| Crystal | Case | Theory | Shortest bond from adsorbate Co to surface Co [Å] | Minimum bond length from adsorbed-species cobalt to surface aluminum [Å] | Intra-adsorbate Co–N bond length [Å] | Intra-adsorbate N–O bond length [Å] |
|---|---|---|---|---|---|---|
| Co(NO) on the Al/Co-terminated (110) surface of CoAl at an initial O coverage of 11.0 atoms nm⁻² | 0.91 nm² cell | rev-vdW-DF2 | 2.69 | 2.90 | 1.66 | 1.16 |